| Formula | Symmetry | System | Method | Remark | Result |
|---|---|---|---|---|---|
| monoclinic KLu₂O₆Ta | C2/m, no. 12 | - | rev-vdW-DF2 | - | calculated electronic band gap 3.8 eV |
| Cd2MnS3 | P63mc | - | MACE-MPA-0 (machine-learned potential) | not the ground state | atomic volume 25 Å³ per atom |
| AgHTe | P21/m | - | optB88-vdW | - | modulus of rigidity (Hill average) 12.84 GPa; Hill-averaged Young's modulus 32.18 GPa; Hill-averaged Poisson ratio 0.253; aggregate compressional wave velocity V_P 2.504 km s⁻¹; isotropic aggregate V_S 1.440 km s⁻¹; Debye temperature from elastic constants 172.2 K |
| cubic Al₃InTe₄ | Pm3̄m, no. 221 | - | DFT-r2SCAN | - | DOS within ~0.4 eV of E_F 0.369 states/eV per atom; max. Γ phonon freq. (computed cell) 148.3 cm-1; mixing energy relative to InTe and AlTe in the Fm3̄m structure 31.86 meV atom⁻¹ |
| CaCo2Si2 | I4/mmm | - | DFT (LDA) | - | DOS within ~0.2 eV of E_F 0.448 states/eV per atom |
| rhombohedral I₃Sc | R3̄, no. 148 | - | DD-RSH-CAM | - | calculated electronic band gap 3.9 eV |
| Zr2N | R-3m | - | DFT-r2SCAN | - | lowest zone-center optical phonon frequency (negative if imaginary) 158.4 cm-1 |
| Mg2BeS3 | Cc | - | HSE06+BSE | - | RI at 589 nm (incl. excitons) 2.276 |
| cubic GaMnPt₂ | Fm3̄m, no. 225 | - | DFT-HSE06 | - | lowest zone-center optical phonon frequency (negative if imaginary) 80.81 cm-1 |
| orthorhombic As₂BaMgSr | Cmc2₁, no. 36 | - | PET-OMAD-S+D3(BJ) (machine-learned potential) | without LO-TO splitting | highest optical phonon frequency at Γ 281 cm-1 |
| cubic RhSr₂ | Fm3̄m, no. 225 | - | optB88-vdW | - | DOS within ~0.2 eV of E_F 0.917 states/eV per atom; mean magnitude of the group velocity on the Fermi surface 3.481 10⁵ m/s |
| monoclinic CsIr₃Rb₂S₆ | Cm, no. 8 | +2% biaxial strain in the (001) plane, other dimensions held | DFT-PBEsol | - | lowest zone-center optical phonon frequency (negative if imaginary) 67.43 cm-1 |